substrate-free ZrO₂ film with a thickness of 8 cation layers, cut parallel to the (101) plane of the polar Pca21 crystal, polarization along c, HF adsorbed on both sides, 3 per side per 37 Å² surface cell
functional: PBEsol on r2SCAN+rVV10 geometries
remark: not checked against measurements; it may have no barrier to the lower form; sensitive to the arrangement of H; only metastable
vacuum level at the polarization's positive face minus that at its negative face: -2.02 eV

bare W(110) surface, reaction HfCp(OMe)3 → C8H13HfO3* + H* (by C-H scission; HfCp(OMe)3 = (cyclopentadienyl)trimethoxohafnium) at a full inhibitor layer of aniline (bound by aniline → C6H6N* + ½ H2; 2.0 per nm²), less one molecule per cell,, 1.48 nm² surface unit cell
functional: optB88-vdW//r2SCAN+rVV10
remark: not checked against measurements
transition-state energy (relative to the separated reactants): -1.91 eV
activation barrier (from the adsorbed state): 0.79 eV
shift of the transition-state energy by the inhibitor (inhibited less uninhibited surface, each at its best site): 0.53 eV
reaction energy (from the separated reactants to the adsorbed products): -2.97 eV

AlN glass, reaction Al-N + HCl → Al-Cl + H-N of one molecule with one Al-N bond, at one representative 1.89 Å Al–N bond, attacked Al coordinated by 4 N, leaving N by 4 Al at 100°, 121° and 122° to that bond
functional: r2SCAN+rVV10
remark: this method missed its lab check on reaction energies; a learned potential made the glass; other bonds change too; the search is unsure in glasses with a metal; the molecule falls apart with no barrier; the attacked bond doesn't fully break
free energy of reaction (each gas at 1 bar, 25 °C): 3.12 eV
free energy of reaction (each gas at 1 bar, 400 °C): 3.77 eV
free energy of reaction (each gas at 1 bar, 900 °C): 4.62 eV

zinc-blende GaP (F4̄3m, #216), C interstitial
functional: r²SCAN
remark: the spin is unsure; a lower state may be missing
unpaired electrons (charge +1): 1
unpaired electrons (charge -1): 1
unpaired electrons (charge -2): 0.0
local moment on the C atom (charge +1, in its PAW sphere): 0.36 μB
local moment on the C atom (charge -1, in its PAW sphere): 0.37 μB

capacitor at V = 0 (film: wurtzite AlN (0001), both electrodes: TiN (111) with Ti termination), 16 cation monolayers, single-domain state, abrupt contacts to rs-TiN strained onto the film
functional: r2SCAN+rVV10
remark: not checked against measurements
out-of-plane zero-field polarization of the structure in the film's middle (counted from the layered hexagonal structure): 135.6 μC/cm²
out-of-plane strain in the film's middle (relative to the bulk at the same in-plane lattice): 0.0 %
mean out-of-plane polar cation-anion offset in the bulk: 0.59 Å

P-doped Ge (Fd-3m, 3.4×10²⁰ cm⁻³, 0.781 at.% substitutional P), periodic dopants in charge state q = 0, undoped lattice parameters from r2SCAN, w/o SOC, CB edge taken as Ec(L)
functional: TASK on r2SCAN geometries
remark: not checked against measurements
number of free electrons per dopant: 1

amorphous oxide with a metal composition of In:Ga:Zn = 1:2:1, O atom (neighbours Ga at 1.83 Å (which has 4 O), Ga at 1.90 Å (4 O), Zn at 2.08 Å (4 O); 2.48 Å from the defect) at an O vacancy (charge +2; the missing O was bonded to 1 In, 2 Ga and 1 Zn; nearest metals Ga at 2.4 Å, Zn at 2.5 Å, In at 2.5 Å, Ga at 2.8 Å and Ga at 3.6 Å)
functional: HSE06 ΔSCF on r2SCAN geometries
remark: not checked against measurements; a learned potential made the glass; without the cell's charged background, about 0.2 eV higher per unit of positive charge
core-level O 1s binding-energy shift (relative to its element's mean in the defect-free film): 0.46 eV

the gas-phase dissociative ionization e⁻ + AlCl2(NMe2) → AlCl2⁺ + NMe2 + 2 e⁻
functional: PBE0-D3(BJ)//ωB97X-D3(BJ)
remark: not checked against measurements
thermochemical threshold energy at 0 K: 11.71 eV